{"compound": "germanium–fluorine bond rupture by water in [GeF4–F]⁻(aq)", "system": "associative mechanism, in pure water, 3 extra water molecules treated explicitly", "method": "PBE0-D3(BJ)/SMD//B3LYP-D4", "remark": "this method missed its lab check; the change with temperature is unreliable", "log10(k_Eyring/s⁻¹) per bond at 80 °C in pure water": 4.6, "log10(k_Eyring/s⁻¹) per bond at 160 °C in pure water": 6.1}